Calculated properties

* orthorhombic IrSi (iridium monosilicide) (space group Pnma), vacancy-mediated migration of tungsten, replacing iridium, paired with an iridium vacancy, b the shortest and c the longest axis: RPBE on r2SCAN geometries m_W at the TS 0.68 μB